Computed values

[r2SCAN+rVV10] bare bixbyite Y2O3(111), F atom (in F5Mo; bonded to Mo, and to Y of the surface) of reacted MoF6 (split into F5Mo (on O and Y) and F (on Y)), coverage 0.52 per nm² (remark: other products may be lower): bonded F–Mo distance = 1.94 Å, F–Y(surf) bond length = 2.38 Å, height along the surface normal, measured from the adsorbate-free slab's topmost heavy atom = 1.6 Å